DFT results

At the harmonic transition-state theory on r2SCAN+rVV10//rev-vdW-DF2 level, the reaction MoCp2Cl2* + Al(CH3)2* → MoCp2Cl* + Al(CH3)2Cl* on Mo(110) (remark: the same calculation in rev-vdW-DF2 missed its lab check on barriers; only an estimate, as no saddle converged) shows a log10 of the forward rate constant in s⁻¹ (200 °C, per site at unit coverages) of -0.3, a log10 of the forward rate constant in s⁻¹ (300 °C, per site at unit coverages) of 1.9, a log10 of the forward rate constant in s⁻¹ (400 °C, per site at unit coverages) of 3.4 and a log10 of the backward rate constant in s⁻¹ (300 °C, per site at unit coverages) of -23.7.
According to harmonic transition-state theory on rev-vdW-DF2, the elementary step Si(CH3)2(OH)* + * → Si(CH3)(OH)* + CH3* on Ru(0001) (remark: this method missed its lab check on barriers) has a log10 of the forward rate constant in s⁻¹ (200 °C) of 10.0, a log10 of the forward rate constant in s⁻¹ (300 °C) of 10.5, a log10 of the forward rate constant in s⁻¹ (400 °C) of 10.8 and a log10 of the backward rate constant in s⁻¹ (300 °C, per site at unit coverages) of 6.3.
According to harmonic transition-state theory on rev-vdW-DF2, the reaction CH3CH2CH3* → CH3CH2CH2* + H* on Rh(111) (remark: this method missed its lab check on barriers) has a log10 of the forward rate constant in s⁻¹ (200 °C) of 7.1, a log10 of the forward rate constant in s⁻¹ (300 °C) of 8.0, a log10 of the forward rate constant in s⁻¹ (400 °C) of 8.7, a log10 of the backward rate constant in s⁻¹ (300 °C, per site at unit coverages) of 8.4 and a log10 of the reaction probability per collision from the gas (300 °C) of -3.6.